Formula & Symmetry & Functional & Remark & Result \\
\hline
Y3GaO & Pm-3m & BEEF-vdW & without LO-TO splitting & highest optical phonon frequency at Γ 415 cm^-1 \\
BaPt2P4 & Immm & PBEsol & - & bulk modulus B 117 GPa \\